DFT results

Within DFT-r2SCAN, the 237Np Mössbauer parameters of AcNpO6H2 (P-1, no. 2) is found to have a δ(Np) relative to NpAl2 of -81 mm/s, a Np quadrupole coupling constant of -127.69 mm/s, an EFG Vzz (Np) of -65.3 ×10²¹ V/m² and an asymmetry parameter η of the Np EFG tensor of 0.73.
Within DFT-r2SCAN, Zn3La2 (Cmcm, no. 63) is found to have a compression modulus of 44 GPa.
Within DFT-r2SCAN, SnAu4Ba2Ge3 (P-4m2, no. 115) is found to have a resistivity–mean free path product along the worst axis of 30.9 ×10⁻¹⁶ Ω m².
Within DFT-r2SCAN, Pt2ZrGa (Cmcm) is found to have an EFG Vzz (Zr) of 3.69 ×10²¹ V/m², an asymmetry parameter η of the Zr EFG tensor of 0.49, an abs(CQ) for Zr of 15.7 MHz, a highest Zr NQR frequency of 4.52 MHz, an EFG Vzz (Ga) of -3.00 ×10²¹ V/m² and an asymmetry parameter η of the Ga EFG tensor of 0.88.